Q: What does PBEsol give for Sc4HfCd (P4/mmm, tetragonal)?
A: The energy of formation is -0.07 eV/atom.

Q: What does LDA give for KMoCl6 (R-3, rhombohedral)?
A: The energy of formation is -1.31 eV/atom.

Task: estimate the HSE06 result for ScWO4 (Cmmm, orthorhombic).
Answer: energy of formation -2.67 eV/atom

Q: What does LDA give for CoPdCu (Imm2, orthorhombic)?
A: The energy of formation is 0.10 eV/atom.

Q: What does PET-OMAD-S (machine-learned potential) give for CaCu4P2 (R-3m, rhombohedral)?
A: The energy of formation is -0.45 eV/atom.

Q: What does LDA give for TaSb2 (Immm) (remark: doubtful: it includes the strain energy of another functional's geometry)?
A: The energy of formation is 0.56 eV/atom.

Task: estimate the SevenNet-l3i5 (machine-learned potential) result for Mn2Co (P-3m1, trigonal) (remark: doubtful).
Answer: energy of formation 0.04 eV/atom

Q: What does PBEsol give for LiLaTe2 (P-3m1, trigonal)?
A: The energy of formation is -1.32 eV/atom.

Task: estimate the PET-OMat-S (machine-learned potential) result for B5N2P2As (I-4m2, tetragonal).
Answer: energy of formation -0.14 eV/atom

Task: estimate the PBEsol result for Ba2Zn2Sb2O (P6_3/mmc, hexagonal).
Answer: energy of formation -1.18 eV/atom

Task: estimate the rVV10 result for HgAlSBr (P3m1, trigonal).
Answer: energy of formation -0.94 eV/atom

Q: What does LDA give for Be2Mg2SeTe3 (P-4m2, tetragonal)?
A: The energy of formation is -0.61 eV/atom.

Task: estimate the r2SCAN+D3(BJ) result for HfMoCN (Pmn21).
Answer: energy of formation -0.67 eV/atom

Q: What does HSE06 give for NbNiGe (P4/nmm, tetragonal) (remark: doubtful: it includes the strain energy of another functional's geometry)?
A: The energy of formation is -0.52 eV/atom.

Task: estimate the r2SCAN+rVV10+SOC result for Hf6CuAg5 (Cmm2, orthorhombic) (remark: doubtful: it includes the strain energy of another functional's geometry).
Answer: energy of formation -0.11 eV/atom

In experiments on GeO2 (phase not stated), the formation enthalpy is -131.7 kcal/mol (298 K).
Q: What does HSE06 give for germanium(IV) oxide (GeO2) (I4/m, tetragonal) (remark: doubtful: it includes the strain energy of another functional's geometry)?
A: The energy of formation is -1.64 eV/atom.

Task: estimate the HSE06 result for CuHg3Al8 (Pm-3m, cubic).
Answer: energy of formation 0.03 eV/atom

Q: What does r²SCAN give for Mg2RuGa (P6_3/mmc, hexagonal)?
A: The energy of formation is -0.21 eV/atom.

Task: estimate the LDA result for Ga2Al2N3As (Cm, monoclinic).
Answer: energy of formation -0.71 eV/atom

Q: What does WC give for AgAlGeSe3S (P1, triclinic)?
A: The energy of formation is -0.48 eV/atom.

Task: estimate the SevenNet-l3i5+D3(BJ) (machine-learned potential) result for BaCaGe4O10 (P1, triclinic).
Answer: energy of formation -2.11 eV/atom

Q: What does r²SCAN give for Y2LuAlS6 (R3, rhombohedral)?
A: The energy of formation is -2.06 eV/atom.

Q: What does PBEsol give for Y2Mn2FeCoGe4 (C222, orthorhombic)?
A: The energy of formation is -0.57 eV/atom.

Task: estimate the HSE06 result for Ag2Ni3As (R-3m, rhombohedral) (remark: doubtful: it includes the strain energy of another functional's geometry).
Answer: energy of formation -0.04 eV/atom